We ran RPBE//rev-vdW-DF2 on N2H4(ads) → NH2NH(ads) + H(ads) on Mo(321) at a N(CH3)2 precoverage of 3.6 nm⁻² (supercell area of 1.11 nm²) (remark: any barrier to entering the layer is left out) and found that its transition-state energy relative to the gas-phase reactant is 0.61 eV.